## Ca1 Ni9 Si2 in I4_1/amd
r2SCAN meta-GGA results
Drude plasma energy ħΩ_p: 2.96 eV
root mean square (RMS) electron velocity on the Fermi surface: 2.12 ×10⁵ m/s
ρ_0λ product: 13.3 ×10⁻¹⁶ Ω m²
minimum plasma energy ħω_p: 2.84 eV
Drude plasma energy (maximum over directions): 3.17 eV
best-axis ρλ: 12.0 ×10⁻¹⁶ Ω m²

## Ca1 Ge2 Mg1 Rh2 in P4mm
r2SCAN meta-GGA results
Drude plasma energy ħΩ_p: 3.76 eV
root mean square (RMS) electron velocity on the Fermi surface: 5.00 ×10⁵ m/s
ρ_0λ product: 18.4 ×10⁻¹⁶ Ω m²
minimum plasma energy ħω_p: 3.70 eV
Drude plasma energy (maximum over directions): 3.79 eV
best-axis ρλ: 17.5 ×10⁻¹⁶ Ω m²

## LaRhZn in Pnma
r2SCAN meta-GGA results
Drude plasma energy ħΩ_p: 3.66 eV
root mean square (RMS) electron velocity on the Fermi surface: 4.72 ×10⁵ m/s
ρ_0λ product: 18.4 ×10⁻¹⁶ Ω m²
minimum plasma energy ħω_p: 3.05 eV
Drude plasma energy (maximum over directions): 4.20 eV
best-axis ρλ: 13.5 ×10⁻¹⁶ Ω m²

## Cu3 O7 Sr2 Y1 in Pmmm
r2SCAN meta-GGA results
Drude plasma energy ħΩ_p: 2.40 eV
root mean square (RMS) electron velocity on the Fermi surface: 3.85 ×10⁵ m/s
ρ_0λ product: 34.6 ×10⁻¹⁶ Ω m²
minimum plasma energy ħω_p: 0.67 eV
Drude plasma energy (maximum over directions): 3.49 eV
best-axis ρλ: 17.5 ×10⁻¹⁶ Ω m²

## Pd3 Sc2 Zr1 in P4/mmm
r2SCAN meta-GGA results
Drude plasma energy ħΩ_p: 5.13 eV
root mean square (RMS) electron velocity on the Fermi surface: 5.18 ×10⁵ m/s
ρ_0λ product: 10.4 ×10⁻¹⁶ Ω m²
minimum plasma energy ħω_p: 4.13 eV
Drude plasma energy (maximum over directions): 5.56 eV
best-axis ρλ: 9.06 ×10⁻¹⁶ Ω m²

## Ag1 Mg8 Sn2 in C2/m
r2SCAN meta-GGA results
Drude plasma energy ħΩ_p: 4.41 eV
root mean square (RMS) electron velocity on the Fermi surface: 7.14 ×10⁵ m/s
ρ_0λ product: 19.6 ×10⁻¹⁶ Ω m²
minimum plasma energy ħω_p: 4.37 eV
Drude plasma energy (maximum over directions): 4.46 eV
best-axis ρλ: 18.8 ×10⁻¹⁶ Ω m²

## Hf2NbB2 in P4/mbm
r2SCAN meta-GGA results
Drude plasma energy ħΩ_p: 4.71 eV
root mean square (RMS) electron velocity on the Fermi surface: 4.07 ×10⁵ m/s
ρ_0λ product: 9.69 ×10⁻¹⁶ Ω m²
minimum plasma energy ħω_p: 4.21 eV
Drude plasma energy (maximum over directions): 5.56 eV
best-axis ρλ: 7.12 ×10⁻¹⁶ Ω m²

## Ge2 P1 Ru3 Sc3 in P-62m
r2SCAN meta-GGA results
Drude plasma energy ħΩ_p: 4.00 eV
root mean square (RMS) electron velocity on the Fermi surface: 4.98 ×10⁵ m/s
ρ_0λ product: 15.5 ×10⁻¹⁶ Ω m²
minimum plasma energy ħω_p: 0.98 eV
Drude plasma energy (maximum over directions): 6.80 eV
best-axis ρλ: 5.37 ×10⁻¹⁶ Ω m²

## Cr3 Ta4 in P6/mmm
r2SCAN meta-GGA results
Drude plasma energy ħΩ_p: 3.75 eV
root mean square (RMS) electron velocity on the Fermi surface: 3.35 ×10⁵ m/s
ρ_0λ product: 13.4 ×10⁻¹⁶ Ω m²
minimum plasma energy ħω_p: 3.69 eV
Drude plasma energy (maximum over directions): 3.87 eV
best-axis ρλ: 11.8 ×10⁻¹⁶ Ω m²

## As3 Ir4 Sb1 Sr2 in P-4m2
r2SCAN meta-GGA results
Drude plasma energy ħΩ_p: 3.63 eV
root mean square (RMS) electron velocity on the Fermi surface: 4.87 ×10⁵ m/s
ρ_0λ product: 18.9 ×10⁻¹⁶ Ω m²
minimum plasma energy ħω_p: 2.10 eV
Drude plasma energy (maximum over directions): 4.20 eV
best-axis ρλ: 14.3 ×10⁻¹⁶ Ω m²

## La1 P1 Pt3 in I4mm
r2SCAN meta-GGA results
Drude plasma energy ħΩ_p: 3.71 eV
root mean square (RMS) electron velocity on the Fermi surface: 4.63 ×10⁵ m/s
ρ_0λ product: 17.4 ×10⁻¹⁶ Ω m²
minimum plasma energy ħω_p: 3.62 eV
Drude plasma energy (maximum over directions): 3.88 eV
best-axis ρλ: 16.9 ×10⁻¹⁶ Ω m²

## Zr6ZnIn in P4/mmm
r2SCAN meta-GGA results
Drude plasma energy ħΩ_p: 3.51 eV
root mean square (RMS) electron velocity on the Fermi surface: 3.32 ×10⁵ m/s
ρ_0λ product: 14.1 ×10⁻¹⁶ Ω m²
minimum plasma energy ħω_p: 3.50 eV
Drude plasma energy (maximum over directions): 3.52 eV
best-axis ρλ: 13.9 ×10⁻¹⁶ Ω m²

## Hf2 Ni3 Ti1 in Pmmn
r2SCAN meta-GGA results
Drude plasma energy ħΩ_p: 3.56 eV
root mean square (RMS) electron velocity on the Fermi surface: 3.46 ×10⁵ m/s
ρ_0λ product: 14.6 ×10⁻¹⁶ Ω m²
minimum plasma energy ħω_p: 2.13 eV
Drude plasma energy (maximum over directions): 4.99 eV
best-axis ρλ: 7.40 ×10⁻¹⁶ Ω m²

## Ti2NbMo in Cmcm
r2SCAN meta-GGA results
Drude plasma energy ħΩ_p: 5.25 eV
root mean square (RMS) electron velocity on the Fermi surface: 3.92 ×10⁵ m/s
ρ_0λ product: 7.42 ×10⁻¹⁶ Ω m²
minimum plasma energy ħω_p: 4.75 eV
Drude plasma energy (maximum over directions): 6.05 eV
best-axis ρλ: 5.54 ×10⁻¹⁶ Ω m²

## Cr2 Ga1 Pt9 in P4/mmm
r2SCAN meta-GGA results
Drude plasma energy ħΩ_p: 4.24 eV
root mean square (RMS) electron velocity on the Fermi surface: 3.13 ×10⁵ m/s
ρ_0λ product: 9.81 ×10⁻¹⁶ Ω m²
minimum plasma energy ħω_p: 3.30 eV
Drude plasma energy (maximum over directions): 4.64 eV
best-axis ρλ: 8.23 ×10⁻¹⁶ Ω m²

## Ac1 Ag4 Ba1 in P6/mmm
r2SCAN meta-GGA results
Drude plasma energy ħΩ_p: 3.87 eV
root mean square (RMS) electron velocity on the Fermi surface: 5.13 ×10⁵ m/s
ρ_0λ product: 19.2 ×10⁻¹⁶ Ω m²
minimum plasma energy ħω_p: 2.40 eV
Drude plasma energy (maximum over directions): 4.42 eV
best-axis ρλ: 15.5 ×10⁻¹⁶ Ω m²

## Cu5 Ti1 Zn2 in I4/mmm
r2SCAN meta-GGA results
Drude plasma energy ħΩ_p: 4.32 eV
root mean square (RMS) electron velocity on the Fermi surface: 5.46 ×10⁵ m/s
ρ_0λ product: 15.5 ×10⁻¹⁶ Ω m²
minimum plasma energy ħω_p: 2.51 eV
Drude plasma energy (maximum over directions): 4.99 eV
best-axis ρλ: 11.9 ×10⁻¹⁶ Ω m²

## Au1 Ba4 Ga1 in C2/c
r2SCAN meta-GGA results
Drude plasma energy ħΩ_p: 1.39 eV
root mean square (RMS) electron velocity on the Fermi surface: 2.01 ×10⁵ m/s
ρ_0λ product: 56.6 ×10⁻¹⁶ Ω m²
minimum plasma energy ħω_p: 1.22 eV
Drude plasma energy (maximum over directions): 1.61 eV
best-axis ρλ: 46.1 ×10⁻¹⁶ Ω m²

## Bi2 La4 Sb1 in I-42d
r2SCAN+rVV10 results
Drude plasma energy ħΩ_p: 1.48 eV
root mean square (RMS) electron velocity on the Fermi surface: 1.69 ×10⁵ m/s
ρ_0λ product: 42.9 ×10⁻¹⁶ Ω m²
minimum plasma energy ħω_p: 1.45 eV
Drude plasma energy (maximum over directions): 1.50 eV
best-axis ρλ: 40.8 ×10⁻¹⁶ Ω m²

## Hf3 Nb1 Zn4 in P4/mmm
r2SCAN meta-GGA results
Drude plasma energy ħΩ_p: 1.80 eV
root mean square (RMS) electron velocity on the Fermi surface: 3.12 ×10⁵ m/s
ρ_0λ product: 51.8 ×10⁻¹⁶ Ω m²
minimum plasma energy ħω_p: 1.70 eV
Drude plasma energy (maximum over directions): 1.97 eV
best-axis ρλ: 47.0 ×10⁻¹⁶ Ω m²

## Ni1 Sr2 Zn3 in Pmm2
r2SCAN meta-GGA results
Drude plasma energy ħΩ_p: 5.00 eV
root mean square (RMS) electron velocity on the Fermi surface: 6.45 ×10⁵ m/s
ρ_0λ product: 13.5 ×10⁻¹⁶ Ω m²
minimum plasma energy ħω_p: 4.22 eV
Drude plasma energy (maximum over directions): 5.63 eV
best-axis ρλ: 11.0 ×10⁻¹⁶ Ω m²

## Mo2 Rh1 in I4/mmm
r2SCAN meta-GGA results
Drude plasma energy ħΩ_p: 6.38 eV
root mean square (RMS) electron velocity on the Fermi surface: 7.52 ×10⁵ m/s
ρ_0λ product: 9.63 ×10⁻¹⁶ Ω m²
minimum plasma energy ħω_p: 5.67 eV
Drude plasma energy (maximum over directions): 6.71 eV
best-axis ρλ: 8.65 ×10⁻¹⁶ Ω m²

## Ga1 Si2 Y2 in Immm
r2SCAN meta-GGA results
Drude plasma energy ħΩ_p: 4.29 eV
root mean square (RMS) electron velocity on the Fermi surface: 5.58 ×10⁵ m/s
ρ_0λ product: 16.4 ×10⁻¹⁶ Ω m²
minimum plasma energy ħω_p: 3.15 eV
Drude plasma energy (maximum over directions): 5.21 eV
best-axis ρλ: 12.2 ×10⁻¹⁶ Ω m²

## C1 Sc1 Sn1 Ti2 in P4/mmm
r2SCAN meta-GGA results
Drude plasma energy ħΩ_p: 2.46 eV
root mean square (RMS) electron velocity on the Fermi surface: 2.50 ×10⁵ m/s
ρ_0λ product: 22.8 ×10⁻¹⁶ Ω m²
minimum plasma energy ħω_p: 2.20 eV
Drude plasma energy (maximum over directions): 2.59 eV
best-axis ρλ: 19.9 ×10⁻¹⁶ Ω m²